{"compound": "manganese ruthenium fluoride MnRuF6", "space_group": "R-3, rhombohedral", "method": "r²SCAN+U", "ρ [g cm⁻³]": 4.23, "decomposition energy (negative if stable) [meV per atom]": -60}
{"compound": "CsCl-type TbZn", "method": "PBE", "ρ [g cm⁻³]": 8.10, "decomposition energy (negative if stable) [meV per atom]": -35, "electronic DOS g(EF) [per eV per atom]": 1.42}
{"compound": "Bi2O2Se", "space_group": "R-3", "method": "r²SCAN+D4", "ρ [g cm⁻³]": 8.35}
{"compound": "lithium iron molybdenum oxide Li2Fe2MoO5", "space_group": "P-1, triclinic", "method": "r²SCAN+U", "ρ [g cm⁻³]": 5.13, "decomposition energy (negative if stable) [meV per atom]": 45}
{"compound": "potassium rhodium sulfide K2RhS2", "space_group": "Immm, orthorhombic", "method": "HSE06", "ρ [g cm⁻³]": 3.33}
{"compound": "lithium manganese aluminum oxide LiMnAlO4", "space_group": "Imma, orthorhombic", "method": "r²SCAN+U", "ρ [g cm⁻³]": 3.91, "decomposition energy (negative if stable) [meV per atom]": -31}
{"compound": "SrZnSn intermetallic", "space_group": "P6_3/mmc, hexagonal", "method": "r²SCAN", "ρ [g cm⁻³]": 5.33, "atomization energy per atom [eV/atom]": 2.80, "electronic DOS g(EF) [per eV per atom]": 0.127}
{"compound": "URhPtAlSi", "space_group": "P4/nmm", "method": "r²SCAN", "ρ [g cm⁻³]": 11.19, "atomization energy per atom [eV/atom]": 5.98, "electronic DOS g(EF) [per eV per atom]": 0.788}